compound; system; functional; remark; bulk-normalized polar displacement at the slab center (component along the bulk polarization) [%]; u_cation − u_anion at the slab center, projected on the normal pointing to the positive face [Å]
unsupported 8-cation-layer (101) slab cleaved from ferroelectric o-ZrO2 (Pca21); c-axis polarization, substitution of 2 F for one O on both sides of the slab (3 per side, cell area 37 Å²); r2SCAN+rVV10; "not checked against measurements; it may have no barrier to the lower form; only metastable"; 61; 0.097